crystal  space group  case  functional  result
ReWS4  Pm  sheet, 2 layers  DFT-PBE  density of states within about 0.2 eV of the Fermi level 0.455 states/eV per atom
ordered InAs0.375P0.125Sb0.5  P3m1, #156  -  PET-OMAD-S (machine-learned potential)  formation energy -0.10 eV/atom